Calculated properties

r2SCAN+rVV10 run on Sc/V co-substituted Pca2₁ ZrO2 (Sc on 3.12% of cation sites, V on 3.12% of cation sites), stress-free, Zr30ScVO64 SQS supercell, one configuration finished: effective coordination number of O = 3.3, mean bond length of O = 2.125 Å
r2SCAN+rVV10 run on polar o-Hf0.25Zr0.75O2 with 6.25% of the cations replaced by Ge, stress-free, Zr23Hf7Ge2O64 SQS supercell, one configuration finished: effective coordination number of O = 3.2, mean bond length of O = 2.112 Å